Simulation summary

PBE0 predicts that monoclinic SmB3O6 (#15) has a density ρ of 4.66 g/cc and an energy relative to the most stable decomposition products of 27 meV per atom.
r²SCAN gives hexagonal BeMn (#194) a density ρ of 4.93 g/cc, an energy relative to the most stable decomposition products of 128 meV per atom, an atomisation energy per atom of 3.56 eV per atom and an electronic density of states at the Fermi level N(E_F) of 0.18 per eV per atom.
r²SCAN+rVV10 predicts that CsMnCrTe2 (I-4m2) has a density ρ of 5.34 g/cc, an energy relative to the most stable decomposition products of 11 meV per atom and an atomisation energy per atom of 3.38 eV per atom.
GGA-PBE predicts that brucite (MgO2H2) (#164) has a density ρ of 2.27 g/cc, an energy relative to the most stable decomposition products of -12 meV per atom and an atomisation energy per atom of 4.18 eV per atom. In the lab, MgO2H2 (P-3m1) shows a density of 2.4 g/cm³ (293 K) and a cohesive energy of 2007 kJ/mol (standard enthalpy of atomisation).
r²SCAN+U gives trigonal Ni2Li5F12 (#149) a density ρ of 3.53 g/cc.
r²SCAN gives triclinic Bi2RbF7 (#1) a density ρ of 5.94 g/cc and an atomisation energy per atom of 3.84 eV per atom.
r²SCAN predicts that AgAl3Te5 (Cc) (no spin) has a density ρ of 4.82 g/cc and an atomisation energy per atom of 3.28 eV per atom.
r²SCAN gives trigonal MoNbTi (#164) a density ρ of 7.86 g/cc, an energy relative to the most stable decomposition products of 35 meV per atom, an atomisation energy per atom of 5.63 eV per atom and an electronic density of states at the Fermi level N(E_F) of 1.24 per eV per atom.
r²SCAN+U predicts that CoV3O6 (P1) has a density ρ of 5.08 g/cc and an energy relative to the most stable decomposition products of 31 meV per atom.
GGA-PBE predicts that monoclinic AlBC (#11) has a density ρ of 2.98 g/cc, an atomisation energy per atom of 5.67 eV per atom and an electronic density of states at the Fermi level N(E_F) of 0.12 per eV per atom.
r²SCAN+U predicts that monoclinic MnBO3 (#15) has a density ρ of 4.13 g/cc and an energy relative to the most stable decomposition products of -2 meV per atom.
r²SCAN gives tetragonal Ti2Th2CaN6 (#139) a density ρ of 7.43 g/cc and an atomisation energy per atom of 6.42 eV per atom.
r²SCAN gives Hf2MnIr (Fm-3m) a density ρ of 15.23 g/cc, an atomisation energy per atom of 6.38 eV per atom and an electronic density of states at the Fermi level N(E_F) of 0.14 per eV per atom.
r²SCAN+rVV10 predicts that cubic LuOCl (#198) has a density ρ of 7.43 g/cc, an energy relative to the most stable decomposition products of 120 meV per atom and an atomisation energy per atom of 6.25 eV per atom.
r²SCAN predicts that rhombohedral OsCo3Zr2 (#166) has a density ρ of 10.30 g/cc, an energy relative to the most stable decomposition products of 59 meV per atom, an atomisation energy per atom of 5.91 eV per atom and an electronic density of states at the Fermi level N(E_F) of 0.83 per eV per atom.
PBE+U predicts that monoclinic VMnNaO4 (#9) has a density ρ of 3.40 g/cc.